When the (110) face of tetragonal ordered ZnSe₀.₅Te₀.₅ (I4̄2d, tetragonal) (10.4 Å thick) is calculated with r2SCAN+rVV10, the ionisation energy is 5.67 eV.
When the (010) face of monoclinic In₃SbS₆ (P2₁/m, monoclinic) (7.7 Å thick) is calculated with rMS-RPBEl, the ionisation energy is 6.20 eV.
We ran HISS+SOC on an isolated sheet of monoclinic magnesium gold fluoride (MgAu₂F₈) (C2/m, monoclinic) (N = 2 layers) and found that its ionisation energy is 10.10 eV.
We ran WC on the (001) face of orthorhombic strontium platinum hydride (SrPtH₄) (Immm, orthorhombic) (7.0 Å thick) and found that its ionisation energy is 6.08 eV.